Crystal & Symmetry & System & Theory & Remark & Result & measured \\
\hline
NbWS4 & Cm & atomically thin sheet, 1-layer & DFT (LDA) & doubtful: it includes the strain energy of another functional's geometry & heat of formation -1.08 eV atom⁻¹ & - \\
ordered Ge0.5Si0.5O2 & P2_1/c & neutral silicon vacancy, 36-atom supercell & DFT-PBEsol & doubtful: the moment doesn't fit the electron count, so bands are partly filled on this k-mesh & net spin magnetisation per cell 3.469 μ_B; maximum spin magnetic moment on a single atom 0.282 μ_B & - \\
MoCrSi2 & P2_1 & (001) facet, 4.7-Å-thick slab & DFT-r2SCAN & - & surface energy per unit area 2.21 J/m² & - \\
ordered Mg0.5Zn0.5O & Cm & selenium substituting for oxygen (site 1 of 8), 1/16 substitution & B3LYP & - & theoretical largest Eg near the Fermi energy 2.569 eV; theoretical electronic gap between occupied and empty levels 2.569 eV & Mg0.5Zn0.5O (alloy): band gap 4.5 eV (film) \\
InS & Pnnm & (010) facet, 16.0-Å-thick slab & MACE-MPA-0 (machine-learned potential) & - & surface energy per unit area 0.64 J/m² & - \\
NbCoPb & F-43m & - & DFT-PBEsol & - & me* 1.35 m₀ & - \\
B2PAs & P-4m2 & neutral phosphorus self-interstitial, 32-atom supercell & DFT (LDA) & - & theoretical largest Eg near the Fermi energy 0.305 eV; theoretical electronic gap between occupied and empty levels 0.000 eV & - \\
TaSe2 & P6_3/mmc & atomically thin sheet, 3L & WC & - & DOS at EF 0.917 states/eV per atom & - \\
NiCu2 & - & (010) thin film, ≈11 Å thick, Cu → Al substitution at the outermost Cu sites & WC & - & theoretical Eg 0.00 eV & - \\
ordered Si0.125Ge0.875 & R3 & - & Tersoff (force field) & - & mixing energy relative to Si and Ge in the Ia-3 structure 3.702 meV/atom & - \\
ordered Zr0.5Ti0.5O2 & - & (100) thin film, around 10 Å in thickness & DFT-HSE06 & - & electron affinity χ 3.44 eV & - \\
Li2Sr2CTe & Pmn21 & - & HSE06@PBE & - & theoretical Eg 1.18 eV & - \\
WMo3Se8 & Pmm2 & Fe substituting for Mo (site 2 of 3), 1 in 6 & PBE+D3(BJ) & - & net spin magnetisation per cell 2.001 μ_B; maximum spin magnetic moment on a single atom 1.894 μ_B & - \\
InAs & - & (110) thin film, ≈9 Å thick, As → N substitution at the outermost As sites & WC & - & electron affinity χ 4.58 eV & - \\
GeSb2Se4 & - & neutral selenium vacancy (site 3 of 4) in a sheet, 28-atom supercell & rev-vdW-DF2 & - & distance between the outermost atomic planes 10.45 Å; avg. 1NN radial relaxation around the defect (+ outward, − inward) -0.153 Å; displacement d_max of the most displaced host atom 0.335 Å & - \\
InGa3Se3S & P3m1 & chlorine substituting for selenium (site 1 of 3), 1/12 substitution & DFT (LDA) & doubtful: it includes the strain energy of another functional's geometry & substitution energy 0.41 eV & - \\
Ni4Al2BiSb & Pm & - & PET-OMat-S (machine-learned potential) & - & mixing enthalpy with respect to Pmn21 Ni2AlBi and Pmn21 Ni2AlSb 14.10 meV/atom & - \\
Li4Ag2InBi & R3m & (11-20) facet, 11.6-Å-thick slab & RPBE & doubtful: it includes the strain energy of another functional's geometry & surface energy per unit area 0.59 J/m² & - \\
Zr3Ga2 & P4/mbm & (100) facet, 7.3-Å-thick slab & DFT (LDA) & - & E_vac − EF 3.96 eV & - \\
TaTiSi2 & Cmmm & (100) facet, 8.9-Å-thick slab & PW91 & doubtful: it includes the strain energy of another functional's geometry & surface energy per unit area 1.93 J/m² & - \\
hcp Hf & P6_3/mmc & (10-10) facet, 13.9-Å-thick slab & DFT-r2SCAN & - & E_vac − EF 3.91 eV & Hf (P63/mmc): work function 3.93 eV \\
CsI3 & Pnma & (001) surface, 5.0 Å film & PBE+D3(BJ) & - & electron affinity χ 3.97 eV & - \\
rock-salt NiH & - & - & LDA (VWN) & - & electronic density of states near the Fermi level (within about 0.4 eV) 0.536 states/eV per atom & - \\
bcc Fe & - & (110) facet, 9.9-Å-thick slab & DFT-r2SCAN & - & electronic density of states near the Fermi level (within about 0.2 eV) 0.950 states/eV per atom; spin polarization P close to the Fermi level -72.02 %; maximum spin magnetic moment on a single atom 2.951 μ_B & - \\
HfMoN2 & P-6m2 & (11-20) facet, 4.4-Å-thick slab & DFT-PBE & doubtful: the gap is so narrow that the bands may be crossed or inverted & theoretical Eg 0.10 eV & - \\
PtNiTe2 & R3m & (11-20) surface, 3.9 Å film & DFT-PBEsol & - & IP 5.03 eV & - \\
GeTiO3 & R-3 & sheet, 1 layer & DFT-HSE06 & - & IP 6.35 eV & - \\
Au6CdZrSeS5 & P1 & - & DFT-PBEsol & - & theoretical Eg 0.47 eV & - \\
Mn3S2Se & Immm & (010) facet, 7.3-Å-thick slab & revPBE & - & E_vac − EF 3.61 eV & - \\
K2TaNbO6 & Fm-3m & - & rSCAN & doubtful: it includes the strain energy of another functional's geometry & mixing enthalpy with respect to Pm-3m KTaO3 and Pm-3m KNbO3 0.474 meV/atom & - \\
diamond-cubic Ge & Fd-3m & (001) facet, 7.1 Å film with H-terminated surfaces & MS2 & - & IP 5.18 eV & - \\
BiSb3Se3Te3 & P1 & Cd substituting for Sb (next to 2 Se and 4 Te), 1 in 9 & PBE+D3(BJ) & - & a 4.177 Å; unit cell dimension b 7.188 Å; lattice parameter c 10.01 Å; average bond length at the dopant site (6 nearest neighbors) 3.003 Å; change in average atomic volume -1.561 % & - \\